| Crystal | Symmetry | Method | Result |
|---|---|---|---|
| triclinic CoInF6 | P-1 | r2SCAN+U | Pugh ratio (K/G) 1.03; compressional wave velocity 3.84 km/s; transverse acoustic velocity 2.50 km/s; vm 2.74 km/s; Debye temperature θD 346 K; minimum lattice thermal conductivity κ_min 0.89 W m⁻¹ K⁻¹ |
| Ba2YCu2InO7 | P4/mmm | HSE06 hybrid DFT | max abs(m) in Cu atomic spheres 0.66 μB |